DFT (PBEsol) predicts that Mn4Pt2CuAg [C222] (remark: not the ground state) has a net moment of 1.94 μB/atom.
HSE06 hybrid DFT gives the (11-20) surface of BaV2F6 [P-31m] (thickness t = 11.0 Å) (remark: not the ground state) a net moment of 0.67 μB/atom.
DFT (PBEsol) gives K2MoOF5 [I4mm] a net moment of 0.11 μB/atom.
DFT (PBEsol) predicts that the (11-20) surface of KVSe2 [P63/mmc] (thickness t = 3.5 Å) has a net moment of 0.50 μB/atom.
rVV10 predicts that MnAl [P4/mmm] has a net moment of 1.09 μB/atom.
TM gives the (010) surface of TlFeBr3 [Pnma] (thickness t = 7.6 Å) a net moment of 0.80 μB/atom.
r2SCAN+rVV10 predicts that the (100) surface of LaFeCN [P4/nmm] (thickness t = 5.4 Å) has a net moment of 0.57 μB/atom.
DFT (PBEsol) gives the (110) surface of ordered Fe2Ga0.5Al2.5 [P4/mmm] (thickness t = 4.1 Å) a net moment of 0.83 μB/atom.
DFT (PBEsol) predicts that ordered FeGa0.2Al0.8 [P4/mmm] (remark: doubtful) has a net moment of 0.36 μB/atom.
DFT (PBEsol) predicts that the (001) surface of UAs [Fm-3m] (14.2 Å film) (remark: doubtful) has a net moment of 1.16 μB/atom.
r2SCAN meta-GGA gives the (100) surface of Mg2MnSe3 [Imm2] (6.3 Å film) (remark: not the ground state) a net moment of 0.83 μB/atom.
rev-vdW-DF2+SOC gives the (11-20) surface of U2SbN2 [P-3m1] (5.7 Å film) (remark: doubtful: the cells may be in different spin or electronic states, so their differences needn't come from the stated change) a net moment of 0.40 μB/atom.